DFT results

DFT (r2SCAN) gives Al-site B (BAl) in YAG (Y₃Al₅O₁₂) (Wyckoff 24d, CN = 4 (O), d_avg = 1.77 Å) a displacement of B from the lattice site in charge state +1 of 0.56 Å.